Computed values

Within MACE-MPA-0 (machine-learned potential), Ag2BeSiO4 (Pc) is found to have a lowest optical phonon at the zone centre (negative if imaginary) of 51.84 cm⁻¹.